Compound  Case  Method  Remark  Result
Ga dangling bond with three N back-bonds plus an added H atom near the interface between SiO2 and the polar faces of Al0.25Ga0.75N  0.6 Å into the Al0.25Ga0.75N from interface 1, the metal face, (0001), of Al0.25Ga0.75N against SiO2  hybrid DFT (HSE06)  one site in one model  net spin moment (charge state 0) 0.00 μB
Si on Hf's site near the interface of monoclinic HfO2(001) on amorphous SiO2  5.8 Å into the monoclinic HfO2 from interface 1, at a site bonded to 7 O  hybrid DFT (HSE06)  one site in one model; its depth differs with its charge  net spin moment (charge state +1) 1 μB; length of the Si atom's shortest bond, to O (charge state +1) 1.618 Å; intrinsic atomic orbital (IAO) charge of the Si atom (charge state +1) 1.72 e; largest Hirshfeld spin of one atom, on O (charge state +1) 0.70 μB
a Si dangling bond (backed by two Si and one O) with added S near the interface of HfO2 on Si(001)  0.5 Å into the Si from interface 1, the upper (001) face of Si against HfO2  hybrid DFT (HSE06)  one site in one model; the passivant also bonds to other atoms; the defect moves or rebonds away from this site  net spin moment (charge state +1) 0.00 μB; length of the S atom's shortest bond, to Si (charge state +1) 2.040 Å; intrinsic atomic orbital (IAO) charge of the S atom (charge state +1) -0.28 e
defect complex of C_O and F near the interface of amorphous HfO2 on amorphous InGaZnO4  6.1 Å into the amorphous InGaZnO4 from interface 1  hybrid DFT (HSE06)  one site in one model  net spin moment (charge state +3) 0.00 μB
interfacial As dangling bond backed by two Ga and one Al, with F added, in Al2O3 on As-terminated GaAs(001)  1.0 Å into the GaAs from interface 2, the lower As-terminated (001) face of GaAs against Al2O3  hybrid DFT (HSE06)  one site in one model; the passivant doesn't stay bonded at the defect; the defect moves or rebonds away from this site  net spin moment (charge state -1) 1 μB; length of the F atom's shortest bond, to Al (charge state -1) 1.734 Å; intrinsic atomic orbital (IAO) charge of the F atom (charge state -1) -0.60 e; largest Hirshfeld spin of one atom, on As (charge state -1) 0.69 μB
an O vacancy with added F near the interface of SiO2 on relaxed Si0.25Ge0.75(001)  0.0 Å into the amorphous SiO2 from interface 1  hybrid DFT (HSE06)  one site in one model  net spin moment (charge state +1) 0.00 μB; length of the F atom's shortest bond, to Si (charge state +1) 1.737 Å; intrinsic atomic orbital (IAO) charge of the F atom (charge state +1) -0.47 e
oxygen vacancy near the SiO2/Ge(001) interface  0.4 Å into the Ge from interface 2, at a site bonded to 2 Ge  hybrid DFT (HSE06)  one site in one model  net spin moment (charge state 0) 0.00 μB; shortest distance across the vacancy, Ge-Ge (charge state 0) 2.57 Å
defect complex of N_O and H near the interface of amorphous SiO2 on amorphous InGaZnO4  6.5 Å into the amorphous InGaZnO4 from interface 1  hybrid DFT (HSE06)  one site in one model; the passivant doesn't stay bonded at the defect  net spin moment (charge state +6) 0.00 μB
N on O's site near the interface of amorphous HfO2 on amorphous InGaZn4O7  2.8 Å into the amorphous HfO2 from interface 2, at a site bonded to 3 Hf + 1 Zn  hybrid DFT (HSE06)  one site in one model  net spin moment (charge state +4) 1 μB; length of the N atom's shortest bond, to O (charge state +4) 1.265 Å; intrinsic atomic orbital (IAO) charge of the N atom (charge state +4) 0.08 e; largest Hirshfeld spin of one atom, on N (charge state +4) 0.48 μB
vacant O site near the interface of the ZrO2/SiO2 stack on the (001) face of Si  0.8 Å into the amorphous SiO2 from interface 3, the second interface of SiO2 with ZrO2, at a site bonded to 1 Si + 2 Zr  hybrid DFT (HSE06)  one site in one model  net spin moment (charge state +1) 1 μB; shortest distance across the vacancy, Zr-Zr (charge state +1) 3.23 Å; largest Hirshfeld spin of one atom, on Zr (charge state +1) 0.50 μB
interstitial O atom in the vicinity of the a-Al2O3/a-InGaZnO4 interface  0.9 Å into the amorphous Al2O3 from interface 2, bonded to 2 O at charge +2, bonded to 3 Al at charge -2  hybrid DFT (HSE06)  one site in one model  net spin moment (charge state 0) 0.00 μB; length of the O atom's shortest bond, to Al (charge state 0) 1.761 Å; intrinsic atomic orbital (IAO) charge of the O atom (charge state 0) -0.85 e
Si at the Ga site near the SiO2-on-GaN polar-face interfaces  3.3 Å into the GaN from interface 1, the Ga face, (0001), of GaN against SiO2, at a site bonded to 4 N  hybrid DFT (HSE06)  one site in one model  net spin moment (charge state 0) 1 μB; length of the Si atom's shortest bond, to N (charge state 0) 1.771 Å; intrinsic atomic orbital (IAO) charge of the Si atom (charge state 0) 1.42 e; largest Hirshfeld spin of one atom, on Ga (charge state 0) 0.52 μB